Calculated properties

## YAG (Al₅O₁₂Y₃) [Ia-3d, #230], Li-on-Al substitution, Wyckoff 24d, CN = 4 (O), d_avg = 1.77 Å
DD-RSH-CAM results
remark: the host's gap may be too wide
transition level (1+/1-) above Ev: 2.82 eV
transition level (1+/1-) below Ec: 5.26 eV
double acceptor level (1-/2-) above Ev: 3.01 eV
double acceptor level (1-/2-) below Ec: 5.07 eV

## 2H-MoTe2 [P63/mmc], interstitial Li
r²SCAN+rVV10 with HSE06 band edges + a hydrogenic model with r²SCAN's band mass results
remark: a lower state may be missing
donor level (1+/0) above Ev: 1.16 eV
donor level (1+/0) below Ec: 0.03 eV

## c-BN, Br-on-N substitution
G0W0 from r²SCAN + r²SCAN relaxation energies results
remark: an unsure finite-size correction; the host's gap may be too narrow; not converged with the cell's size; not checked against measurements
double donor level (2+/1+) above Ev: 5.01 eV

## zinc-blende GaP [F-43m], As on Ga's site, in its lowest form at each charge
HSE06 results
remark: the same atoms are lower as another defect; not checked against measurements
double donor level (2+/1+) above Ev: 0.78 eV
pressure dependence of the (+2/+1) level above EV, d(ET − EV)/dP: 12 meV/GPa
∂(E_CBM − ε(+2/+1))/∂P: -32 meV/GPa

## Pb2ZrTiO6 [R3m], Ni on Zr's site
HSE06 results
remark: less sure for a partly filled d or f shell; the host's gap is unsure; this method missed its lab check
transition level (0/2-) above Ev: 0.51 eV
transition level (0/2-) below Ec: 3.41 eV

## 4H-SiC [P63mc], N on C's site next to O on C's site, on the hexagonal site of C and the quasi-cubic site of C, net spin 1 μB at charge 0 and 0 μB at charge -1, in a metastable form at charge 0
HSE06 results
remark: one charge is never the lowest (negative U); it has rearranged away from the named sites
acceptor level (0/1-) above Ev: 2.73 eV
acceptor level (0/1-) below Ec: 0.42 eV

## quartz (O₂Si) [P3₂21, #154], B-on-Si substitution neighboring a N-on-O substitution, energetically preferred configuration in each charge state
DD-r²SCAN results
remark: the spin is unsure; not checked against measurements
acceptor level (0/1-) above Ev: 5.23 eV
pressure dependence of the (0/-1) level above EV, d(ET − EV)/dP: -27 meV/GPa
∂(E_CBM − ε(0/-1))/∂P: 156 meV/GPa

## tetragonal O₃SrTi, Mg-on-Ti substitution, total magnetic moment 1 μB for q = -1 and 0 μB for q = -2
HSE06 results
remark: one charge is never the lowest (negative U); depends on the cell's size; the host itself traps this carrier about as well; may include a distortion of the host itself
double acceptor level (1-/2-) above Ev: 0.27 eV
double acceptor level (1-/2-) below Ec: 3.08 eV